Computed values

HgPb₄S₅ in R3̄m; DFT-LDA; formation enthalpy -0.63 eV atom⁻¹
TiRuCoGa in F4̄3m, at 4 GPa; PBEsol+DMFT; largest long-lived d-shell local moment in the paramagnetic state 0.068 μB; largest instantaneous d-shell moment m_inst 1.537 μB; quasiparticle mass renormalisation 1.296